{"formula": "C13H10CuN2O4", "sg": "P2_1, No. 4", "xc": "r²SCAN+rVV10", "effective electron mass in the a direction [m_0]": 4.1, "effective electron mass in the b direction [m_0]": 35}
{"formula": "SmErS2Br2", "sg": "Pmm2", "xc": "r²SCAN+rVV10", "effective electron mass in the a direction [m_0]": 0.59, "electron effective mass along c [m_0]": 0.94, "effective electron mass in the b direction [m_0]": 1.6}
{"formula": "Rb3FeS3", "sg": "Cmce, No. 64", "xc": "r²SCAN+rVV10", "effective electron mass in the b direction [m_0]": 27}
{"formula": "Rb2PbPuBr8", "sg": "P2/m, No. 10", "xc": "r²SCAN+rVV10", "effective electron mass in the a direction [m_0]": 8.9}
{"formula": "KNdSiSe4", "sg": "P2_1, No. 4", "xc": "r²SCAN+rVV10", "effective electron mass in the b direction [m_0]": 0.69, "electron effective mass at 2° from the a axis [m_0]": 0.99, "electron effective mass along a direction 2° from the reciprocal axis c* [m_0]": 9.4}
{"formula": "MnInBr2Cl", "sg": "P2_1/m, No. 11", "xc": "r²SCAN+U+rVV10", "effective electron mass in the b direction [m_0]": 0.52, "electron effective mass m_e* at 8° to [10−1] [m_0]": 2.0, "electron effective mass m_e* at 10° to [101] [m_0]": 2.6}
{"formula": "NaAlCr2O8", "sg": "C2/m, No. 12", "xc": "r²SCAN", "electron effective mass m_e* at 24° to [10−1] [m_0]": 2.0, "electron effective mass m_e* at 11° to [101] [m_0]": 3.3, "effective electron mass in the b direction [m_0]": 8.2}
{"formula": "CsLi2BS3", "sg": "Pnma, No. 62", "xc": "r²SCAN", "effective electron mass in the b direction [m_0]": 0.74, "electron effective mass along c [m_0]": 1.8, "effective electron mass in the a direction [m_0]": 2.2}
{"formula": "CsRbHfO3", "sg": "C2/c", "xc": "r²SCAN", "effective electron mass in the b direction [m_0]": 0.39, "electron effective mass at 16° from the a axis [m_0]": 0.46, "electron effective mass along a direction 16° from the reciprocal axis c* [m_0]": 0.48}
{"formula": "SiAs2", "sg": "Pnma, No. 62", "xc": "r²SCAN+rVV10", "effective electron mass in the b direction [m_0]": 0.13, "electron effective mass along c [m_0]": 0.63, "effective electron mass in the a direction [m_0]": 1.8}
{"formula": "C15H13BrCl2N2O3", "sg": "P-1, No. 2", "xc": "r²SCAN+rVV10", "electron effective mass at 2° from the a axis [m_0]": 4.4, "electron effective mass m_e* (5° off the b-axis) [m_0]": 42}
{"formula": "YbBiO4", "sg": "P2/c, No. 13", "xc": "r²SCAN", "electron effective mass at 3° from the a axis [m_0]": 0.24, "electron effective mass along a direction 3° from the reciprocal axis c* [m_0]": 0.41, "effective electron mass in the b direction [m_0]": 0.48}
{"formula": "Ca3AlP3", "sg": "Pnma, No. 62", "xc": "r²SCAN", "effective electron mass in the b direction [m_0]": 0.19, "effective electron mass in the a direction [m_0]": 0.74, "electron effective mass along c [m_0]": 1.1}
{"formula": "RbAu2PS4", "sg": "I222, No. 23", "xc": "r²SCAN+rVV10", "effective electron mass in the b direction [m_0]": 0.60, "effective electron mass in the a direction [m_0]": 0.61, "electron effective mass along c [m_0]": 0.63}
{"formula": "Cs2LaCeS4", "sg": "P-3m1, No. 164", "xc": "r²SCAN+rVV10", "m_e* in the ab plane [m_0]": 0.81, "electron effective mass along c [m_0]": 0.72}
{"formula": "BaHo2PdO5", "sg": "P4/mbm, No. 127", "xc": "r²SCAN", "m_e* in the ab plane [m_0]": 6.2, "electron effective mass along c [m_0]": 1.6}
{"formula": "KLiTmF5", "sg": "P2_1/c, No. 14", "xc": "r²SCAN", "effective electron mass in the b direction [m_0]": 0.59, "electron effective mass along a direction 9° from the reciprocal axis c* [m_0]": 0.61, "electron effective mass at 9° from the a axis [m_0]": 0.65}
{"formula": "LuCu3S3", "sg": "R-3, No. 148", "xc": "r²SCAN", "m_e* in the ab plane [m_0]": 0.71, "electron effective mass along c [m_0]": 0.60}
{"formula": "Co2P2O7", "sg": "P-1, No. 2", "xc": "r²SCAN+U", "effective electron mass at 8° to the a* axis [m_0]": 20, "electron effective mass along a direction 18° from [001] [m_0]": 27}
{"formula": "PuI4", "sg": "P-1, No. 2", "xc": "r²SCAN+rVV10", "electron effective mass along a direction 19° from [001] [m_0]": 13, "electron effective mass m_e* at 17° to [110] [m_0]": 33, "effective electron mass at 25° to the a* axis [m_0]": 37}
{"formula": "CdSeF6", "sg": "R-3, No. 148", "xc": "r²SCAN", "m_e* in the ab plane [m_0]": 1.3, "electron effective mass along c [m_0]": 0.82}
{"formula": "delta-VO(PO4)", "xc": "r²SCAN", "m_e* in the ab plane [m_0]": 4.0, "electron effective mass along c [m_0]": 3.7}
{"formula": "Sr6Bi3As", "sg": "P2_1/c, No. 14", "xc": "r²SCAN+rVV10", "electron effective mass along a direction 9° from [001] [m_0]": 0.13, "effective electron mass in the b direction [m_0]": 0.14, "effective electron mass at 9° to the a* axis [m_0]": 0.15}
{"formula": "Sr3Fe3TaSi2O14", "sg": "P321, No. 150", "xc": "r²SCAN+U", "m_e* in the ab plane [m_0]": 13, "electron effective mass along c [m_0]": 14}
{"formula": "AsPO5", "sg": "C2/c, No. 15", "xc": "r²SCAN", "electron effective mass along a direction 17° from [001] [m_0]": 0.66, "effective electron mass in the b direction [m_0]": 0.89, "effective electron mass at 17° to the a* axis [m_0]": 0.98}
{"formula": "Ti(AsO4)F", "sg": "C2/c, No. 15", "xc": "r²SCAN", "electron effective mass along a direction 2° from [001] [m_0]": 2.2, "effective electron mass in the b direction [m_0]": 3.5, "effective electron mass at 2° to the a* axis [m_0]": 4.1}
{"formula": "C16H28MnN10O10", "sg": "P-1, No. 2", "xc": "r²SCAN+rVV10", "electron effective mass at 9° from the a axis [m_0]": 7.3, "electron effective mass m_e* (3° off the b-axis) [m_0]": 40}
{"formula": "Cs2K3AuP2", "sg": "P6_3/mmc, No. 194", "xc": "r²SCAN+rVV10", "m_e* in the ab plane [m_0]": 0.38, "electron effective mass along c [m_0]": 0.40}
{"formula": "PbMoCl6", "sg": "C2/c, No. 15", "xc": "r²SCAN+U+rVV10", "electron effective mass m_e* at 17° to [10−1] [m_0]": 8.9, "electron effective mass m_e* at 15° to [101] [m_0]": 14, "effective electron mass in the b direction [m_0]": 41}
{"formula": "ordered SnTe0.5Se0.5", "sg": "Pmc2_1, No. 26", "xc": "r²SCAN+rVV10", "electron effective mass along c [m_0]": 0.087, "effective electron mass in the b direction [m_0]": 0.47, "effective electron mass in the a direction [m_0]": 0.58}
{"formula": "YbHAt", "sg": "P4/nmm, No. 129", "xc": "r²SCAN+rVV10", "m_e* in the ab plane [m_0]": 0.49, "electron effective mass along c [m_0]": 0.43}
{"formula": "Tl2NiHfO6", "sg": "R3", "xc": "r²SCAN+U", "m_e* in the ab plane [m_0]": 0.29, "electron effective mass along c [m_0]": 0.35}